Calculated properties

Crystal	Symmetry	Theory	Result
CuAgGa2Po2Se2	C2	r²SCAN+rVV10	N(E_F) 0.002 per eV per atom
RbBa2CrBr8	P2/m	r²SCAN+U+rVV10 shifted to the HSE06 gap	photon energy hν at the 1 per micron onset of direct absorption 3.21 eV; theoretical offset of the absorption onset above the band gap 0.18 eV; photon energy hν at the 10 per micron onset of direct absorption 3.64 eV; direct absorption coefficient at 589 nm 0.00 per μm; ideal solar conversion efficiency of a 0.5 micron thick PV cell without phonon-assisted absorption 2.9 %
NaTlRuCl6	C2	r²SCAN+rVV10 shifted to the HSE06 gap	refractive index n for 589 nm light polarised nearly normal to the b–c plane 2.14; n (λ = 589 nm, E at 10° to c) 2.37; refractive index along the b axis at 589 nm 2.40
AuScSnS3	Cmcm	r²SCAN	n(Au 5d) per atom summed over filled states 9.5; band center ε_5d − E_VBM of occupied Au states -4.27 eV; n(Sc 3d) per atom summed over filled states 1.6; n(Sn 5s) per atom summed over filled states 1.8; band center ε_5s − E_VBM of occupied Sn states -6.06 eV; n(Sn 5p) per atom summed over filled states 1.8
Tl3Mn2PaTe6	C2/m	r²SCAN+rVV10	net magnetization 0.00 μB/atom
Sc5TaN6	C2/m	r²SCAN	shear modulus 182 GPa; E 435 GPa; ν 0.19; ρ 6.10 g/cm³; bulk modulus of elasticity 235 GPa; universal anisotropy 0.00
La2Fe2Ni15	R-3m	r²SCAN	plasma energy 2.90 eV; root mean square (RMS) electron velocity on the Fermi surface 2.12 ×10⁵ m/s; λ × ρ_0 16.8 ×10⁻¹⁶ Ω m²; lowest plasma frequency ω_p 2.85 eV; Drude plasma energy (maximum over directions) 3.00 eV; ρλ product along the best axis 14.4 ×10⁻¹⁶ Ω m²
Rb3PuF7	Cm	r²SCAN+U	n(Rb 4p) per atom summed over filled states 6.0; band center ε_4p − E_VBM of occupied Rb states -8.02 eV; n(Pu 6d) per atom summed over filled states 1.1; band center ε_6d − E_VBM of occupied Pu states -3.11 eV; n(Pu 5f) per atom summed over filled states 4.6; band center ε_5f − E_VBM of occupied Pu states -0.86 eV
LaPt4Al	Cmmm	r²SCAN	interband ε_2 at 0.5 eV 84; interband ε_2 at 0.75 eV 52; interband ε_2 at 1 eV 41; interband ε_2 at 1.25 eV 33; interband ε_2 at 1.5 eV 25; interband ε_2 at 2 eV 20
CaPd3	Pm-3m	r²SCAN	electric field gradient (EFG) V_zz at calcium nuclei 0.00 ×10²¹ V/m²; electric field gradient (EFG) V_zz at palladium nuclei -8.65 ×10²¹ V/m²; (V_xx − V_yy)/V_zz at the Pd site 0.00; magnitude of C_Q(Pd) 138 MHz; highest pure quadrupole resonance frequency of palladium 41.4 MHz
BaCu2Te2	Pnma	r²SCAN+rVV10	average net Bader charge per Ba atom 1.36 e; average net Bader charge per Cu atom 0.15 e; average net Bader charge per Te atom -0.83 e
ZnFeO(PO4)	Cc	r²SCAN+U	theoretical energy band gap 2.51 eV
RbNiSbF6	P3	r²SCAN+U	site-averaged Ni spin moment (incl. induced contributions) 2 Bohr magnetons
Co(HSeO3)2·2H2O	P21/c	r²SCAN+U+rVV10	hole effective mass at 14 degrees from the crystallographic a direction 3.5 m₀; hole mass 14° off the ab-plane normal 18 m₀; m*_h,b 19 m₀
Nb4V2Mo3	P-3m1	r²SCAN	11 component of the elastic stiffness tensor in Voigt notation 269 GPa; 12 component of the elastic stiffness tensor in Voigt notation 147 GPa; 13 component of the elastic stiffness tensor in Voigt notation 154 GPa; 33 component of the elastic stiffness tensor in Voigt notation 250 GPa; 44 component of the elastic stiffness tensor in Voigt notation 81.0 GPa; 14 component of the elastic stiffness tensor in Voigt notation 26.9 GPa
ZrAgAl	Cmcm	r²SCAN	average interband ε₂ between 800 and 2500 nm 28
NaLiPtF6	P-31c	r²SCAN	enthalpy of formation -2.28 eV/atom
Na2HgPb	F-43m	r²SCAN	intensity reflection coefficient at 450 nm 61 %; intensity reflection coefficient at 550 nm 70 %; intensity reflection coefficient at 633 nm 58 %; intensity reflection coefficient at 650 nm 56 %
antiperovskite Mn3PtN	-	r²SCAN	interband ε_2 at 0.5 eV 47; interband ε_2 at 0.75 eV 29; interband ε_2 at 1 eV 29; interband ε_2 at 1.25 eV 21; interband ε_2 at 1.5 eV 18; interband ε_2 at 2 eV 23
SrPd2Ge	P63/mmc	r²SCAN	electric field gradient (EFG) V_zz at strontium nuclei -7.30 ×10²¹ V/m²; (V_xx − V_yy)/V_zz at the Sr site 0.00; magnitude of C_Q(Sr) 53.9 MHz; highest pure quadrupole resonance frequency of strontium 8.98 MHz; electric field gradient (EFG) V_zz at palladium nuclei 8.76 ×10²¹ V/m²; (V_xx − V_yy)/V_zz at the Pd site 0.00
Ag4Au4Sn	I4/mmm	r²SCAN	Fermi-level density of states g(E_F) in the presence of SOC 0.27 per eV per atom
ZrTaGe2Sb2	P4mm	r²SCAN	n(Ge 4p) per atom summed over filled states 2.7; centroid of the occupied Ge 4p PDOS (E_F = 0) -3.69 eV; n(Sb 5s) per atom summed over filled states 1.6; centroid of the occupied Sb 5s PDOS (E_F = 0) -9.63 eV; n(Sb 5p) per atom summed over filled states 3.4; centroid of the occupied Sb 5p PDOS (E_F = 0) -3.27 eV
YAu6Zn6	P6/mmm	r²SCAN	σ_abs/V for a small spherical nanoparticle in water at λ = 400–700 nm 15 μm²/μm³; σ_abs/V for a small spherical nanoparticle in water at λ = 700–1350 nm 2.6 μm²/μm³
SrGeF	R-3m	HSE	theoretical energy band gap 1.09 eV